Calculated properties

Mn3NiN (manganese nickel nitride) (Pm-3m), uniaxial [001] strain of +1.5%, laterally clamped
functional: DFT-PBEsol
mean nearest-neighbor separation: 2.025 Å
minimum first-shell coordination distance d_min of Mn: 1.865 Å
longest Mn–neighbour distance in the first coordination sphere: 1.893 Å

LuYAl2O6 (P4/mmm), on the lattice of LaYAl2O6
functional: DFT-PBE
mean nearest-neighbor separation: 2.036 Å
average distance from the Lu site to its 12 nearest neighbors: 2.654 Å

Si2GeSn (P-4m2), +2.4% (001) biaxial strain, out-of-plane dimension fixed
functional: DFT (LDA)
mean nearest-neighbor separation: 2.494 Å
minimum first-shell coordination distance d_min of Sn: 2.582 Å
longest Sn–neighbour distance in the first coordination sphere: 2.582 Å

YNbO4 (yttrium orthoniobate) (P2_1/c), in the unit cell of InNbO4
functional: DFT-PBE
mean nearest-neighbor separation: 1.982 Å
average distance from the Y site to its 6 nearest neighbors: 2.278 Å